Calculated properties

When the reaction GeCl4(g) + H* → GeCl3* + HCl(g) (exchange with a surface group; the two bonds swap partners) at a surface Ge atom on H/Ge(110) (1.36 nm² supercell) is calculated with HSE06-D3(BJ)//r2SCAN+rVV10 (remark: not checked against measurements), the activation energy with respect to the adsorbed reactant is 2.25 eV, the TS energy vs. separated reactants is 1.80 eV, the ΔE‡_rev (adsorbed products) is 2.49 eV and the overall reaction barrier, maximum energy rise from any state to a subsequent state, including product desorption is 2.25 eV.

We ran RPBE//r2SCAN+rVV10 on the etch step (*N)Si(OH)3 + H2O(g) → *NH + Si(OH)4(g) (H2O breaking the last Si-N back bond, with a neighbouring group of the surface as the proton's relay; once the site has reacted with 2 H2O) on β-phase Si3N4 (0001) surface functionalized with OH at 6.0 groups/nm² and NH at 6.0 groups/nm² (cell area 1.50 nm²) (remark: r2SCAN+rVV10 missed its lab check on barriers; the reference surface relaxed to a lower form; the surface is metastable, as it has a lower form) and found that its reaction barrier measured from the adsorbed initial state is 1.80 eV, its E_TS (relative to separated reactants) is 1.62 eV and its ΔE‡_rev (adsorbed products → TS) is 2.35 eV.

When the reaction N2H4(g) + CH3* → N2H3* + CH4(g) (exchange with a surface group; the molecule's H atom bonds to the surface group's C atom, and the rest of the molecule stays on the surface) at a surface Ga atom on H-passivated GaN(0001), except at the reaction site (θ_H = 0.75 ML, neighbouring Ga site occupied by H, cell area 1.05 nm²) is calculated with ωB97M-V//r2SCAN+rVV10 (remark: not checked against measurements), the activation energy with respect to the adsorbed reactant is 1.68 eV, the TS energy vs. separated reactants is -0.65 eV and the ΔE‡_rev (adsorbed products) is 1.25 eV.

We ran HSE06-D3(BJ)//r2SCAN+rVV10 with a CCSD(T) cluster correction on the etch step (*O)3Si(NH2) + HCl(g) → (*O)3SiCl + NH3(g) (HCl replacing NH2) on (101) surface of α-cristobalite SiO2 with a single-silanol density of 4.9 nm⁻² (cell area 1.63 nm²) (remark: r2SCAN+rVV10 missed its lab check on barriers; a higher saddle may lie on the way; the saddle covers only a later part of the step) and found that its reaction barrier measured from the adsorbed initial state is 0.68 eV.

When the reaction AlMe2* → AlMe* + Me* (further dissociation; following AlMe3 → AlMe2* + Me*; the grafted Al is bonded to four Ta of the surface) on clean (110) surface of Ta (1.23 nm² supercell) is calculated with r2SCAN+rVV10 (remark: not checked against measurements), the E_a (relative to the path's starting point) is 0.05 eV and the ΔE‡_rev is 0.25 eV.

We ran RPBE//r2SCAN+rVV10 on the reaction SiH3* → SiH2* + H* (decomposition of an adsorbed fragment; the group's H moves to a surface Si atom that is two bonds from its site) at the two atoms of one dimer (Si-SiH3 and Si-H) on otherwise clean Si(001)-2×1 with in-plane strain ε∥ = +3.0% (2.51 nm² supercell) (remark: r2SCAN+rVV10 missed its lab check on barriers; a bare dimer is flat rather than buckled in some state; a spin crossing wasn't calculated; on this stretched face a flat dimer may be lower) and found that its energy barrier from a local minimum to a saddle point, largest along the path is 1.12 eV.

When the reaction Si-O + NH3 → Si-NH2 + H-O of one molecule with one Si-O bond in amorphous CaMgSi2O6 (at one 1.65 Å bond picked for a low product, with the attacked Si bonded to 4 O, and the leaving O to 1 Si and 2 Mg at angles of 113° and 125° to the bond) is calculated with rev-vdW-DF2 on r2SCAN+rVV10 geometries (remark: barely checked against measurements; a learned potential made the glass; other bonds change too; probably about 0.2 eV too low, to judge by coupled cluster on molecules; the search is unsure in glasses with a metal; includes the molecule's move from another atom, where it may react more easily), the activation energy relative to the molecule's lowest-energy state next to the bond is 2.17 eV.

We ran HSE06-D3(BJ)//r2SCAN+rVV10 on the reaction Br* + H* → HBr(g) (recombinative desorption) at an adatom and the nearest rest atom (Ge-Br and Ge-H) on otherwise clean Si(111)-2×2 with adatoms (cell area 1.54 nm²) (remark: r2SCAN+rVV10 missed its lab check on barriers; no saddle was found) and found that its barrier height ΔE‡ is 1.94 eV.